Computed values

Cd₆SSe₅ (Cmmm, #65) was studied in GGA-PBEsol, where its enthalpy of formation equals -0.5 eV atom⁻¹.
Within r²SCAN, CoTeY₃ (P2₁/m, #11) is found to have a N(E) within ~0.4 eV of EF of 0.824 states/eV per atom.
Within r2SCAN+rVV10, a neutral Cu vacancy in Ni2CuIn (I-4m2) (32-atom cell, from the pure elements) is found to have a formation energy E_f of 0.7 eV.
Within SevenNet-l3i5 (machine-learned potential), Au₂InNi (1 0 0) (I4/mmm, #139) (film 4.0 angstroms in thickness) is found to have a surface formation energy of 0.8 J/m².
orthorhombic perovskite samarium scandium oxide was studied in HSE06, where its highest spin magnetic moment among all atomic sites equals 4.881 μB.
Within r2SCAN+D3(BJ)-ATM, CuMgP (101̄0) (P6₃mc, #186) (film 10.2 angstroms in thickness) is found to have a vacuum work function of 4.3 eV.
The (010) surface of LiLa2O3H (Immm) (7.5 Å film) was studied in BLYP+D3, where its calculated energy gap equals 3.0 eV.
Neutral Se_S (next to 4 Cd) in Cd₄HgS₂Se₃ (P1, #1) (30-atom supercell) was studied in r²SCAN, where its calculated maximum gap around the Fermi energy equals 0.795 eV and its calculated energy separation between the highest filled and lowest empty states equals 0.795 eV.